Calculated properties

crystal & functional & remark & segregation energy from its most stable site in bulk W (negative if bound) [eV] \\
\hline
O diffusion along the Σ5 (001) twist grain boundary in bcc W & DFT-r2SCAN & this method missed its lab check & -3.32 \\